{"compound": "marcasite-type NiSb2(110)/orthorhombic BaMgF4(010) Schottky contact", "method": "r2SCAN+rVV10 with HSE06 band edges", "remark": "this method failed a lab check: a barrier's change between two metals on one substrate", "Schottky barrier height for electrons [eV]": 3.82, "Schottky barrier height for holes [eV]": 5.64}